DFT results

| compound | system | theory | result |
|---|---|---|---|
| fourth intermediate in the aqueous cleavage of the Si-H bond of SiF3-H by HF2⁻ with NH4⁺ | 3 further explicit waters, etchant at 1 mol/L, its parts already together, associative path; at this point: adduct | B3LYP-D4/C-PCM | length of the Si–H bond to the leaving group 1.494 Å |
| gas-phase protolysis SiH(N(CH3)2)(OH)2 + H2O → Si(N(CH3)2)(OH)3 + H2 | - | ωB97X-D3(BJ) | reacting Si-H bond length in reactant 1 1.48 Å; Mayer bond index for the Si-H bond that reacts in the first reactant 0.94; Hirshfeld partial charge on the Si atom of the first reactant 0.47 e; internuclear distance of the reacting H–O bond in the second reactant 0.96 Å; Mayer bond order (MBO) of the reactive H–O bond in the second reactant 1.00 |